Calculated properties

crystal	symmetry	case	theory	remark	result
BaPbVO4	Cmcm	-	r2SCAN	doubtful: the cell and its end members may not have kept one structure	enthalpy of mixing ΔH_mix from the I4/mmm end members Ba2VO4 and Pb2VO4 3.923 meV atom⁻¹
Pb2SSe	P4/nmm	(110)-oriented surface, 12.3 Å film	r2SCAN+SOC	-	valence band maximum below the vacuum level 4.6 eV
Hf4CN3	P-3m1	(10-10)-oriented surface, 10.9 Å film	HSE06	-	calculated Eg 0.0 eV
SnGe6	P-1	Al replacing Sn (AlSn), 1 in 4	PBEsol	-	lattice parameter a 4.047 angstrom; lattice parameter b 9.182 angstrom; cell parameter along the c axis 10.02 angstrom; average distance from the dopant site to its 4 nearest neighbors 2.511 angstrom; volume change per atom -1.689 %